| Compound | Symmetry | System | Functional | Calculated E_g [eV] |
|---|---|---|---|---|
| NaLi3O4 | C2/m | - | HSE06 hybrid DFT | 4.29 |
| Y4Co4InGa | C2 | - | GGA-PBEsol | 0.00 |
| MgSc2Sn2 | P4/mbm | (100) face, t_film = 3.7 Å | r2SCAN meta-GGA | 0.00 |
| CrPdAu2 | P4/mmm | - | HSE06 hybrid DFT | 0.00 |
| Al2Se5 | C2/m | two-dimensional (2D) nanosheet, 4-layer stack | HSE06+D3 | 2.24 |
| Ru2NiCu | P4/mmm | (110) face, t_film = 3.6 Å | vdW-DF3-opt2 | 0.00 |
| marcasite-type nickel diselenide | - | - | HSE06 hybrid DFT | 0.00 |
| YCr2O6 | P-31m | (11-20) surface, 9.8 Å film | HSE06 hybrid DFT | 1.97 |
| BaCaPt2Ga2 | C2/m | - | vdW-DF-C09 | 0.00 |
| RbKCdSi | Amm2 | - | r2SCAN meta-GGA | 0.30 |
| LaAg2Zn | R-3m | (11-20) face, t_film = 11.4 Å | HSEsol+SOC | 0.00 |
| Y3AlSe2 | - | slab model of the (001) surface, thickness t ≈ 13 Å (ordered-cell indices), Lu substitution at the outermost Y sites | HSE06 hybrid DFT | 0.00 |
| Ta3Nb4 | I4/mmm | (110) face, t_film = 9.3 Å | GGA-PBEsol | 0.00 |
| FeSbSe | P21/c | (010) surface, 12.1 Å film | HSE06 hybrid DFT | 0.50 |
| HfAgZn | P4/nmm | (100) surface, 7.8 Å film | HSE06 hybrid DFT | 0.00 |
| NaLiCuF6 | P312 | (11-20) surface, 7.5 Å film | PBEsol+DMFT | 0.00 |
| B3NPAs | Cm | (010) face, t_film = 5.9 Å | HSE06 hybrid DFT | 2.22 |
| LaPdMnGe2 | I-4m2 | (100) face, t_film = 8.5 Å | HSE06 hybrid DFT | 0.00 |
| MnCu3Al4 | P4/mmm | (110) face, t_film = 8.2 Å | r2SCAN meta-GGA | 0.00 |
| BaPd2InGe | P4/nmm | - | DFT-LDA | 0.00 |
| In2Al3Ga3Te4S4 | Cm | - | HSE06+D3 | 0.62 |
| MnRhTe | F-43m | (110) face, t_film = 6.4 Å | HSE06 hybrid DFT | 0.00 |
| HgCd3S2Se2 | Cm | - | HSE06 hybrid DFT | 1.00 |
| KZnP | - | slab model of the (11-20) surface, thickness ≈ 8 Å | HSE06 hybrid DFT | 2.18 |
| HfTiSi4 | Pmma | (100) face, t_film = 9.0 Å | r2SCAN meta-GGA | 0.00 |
| La4AgZn2Al | R-3m | (10-10) face, t_film = 6.1 Å | r2SCAN meta-GGA | 0.00 |
| MgZn3Pt6Si2 | R3m | - | GGA-PBEsol | 0.00 |
| Hf3Au5 | P4/mmm | (110) face, t_film = 4.9 Å | HSE06 hybrid DFT | 0.00 |
| Ca2O2Cl3 | C2/m | (010) face, t_film = 8.0 Å | HSE06 hybrid DFT | 0.28 |
| ZnAs2F12 | P-1 | sheet, 1 layer | HSE06+D3 | 6.95 |
| VMo4Ir5 | P4/mmm | - | HISS | 0.00 |
| CoNiAs | F-43m | (110) surface, 7.6 Å film | HSE06 hybrid DFT | 0.00 |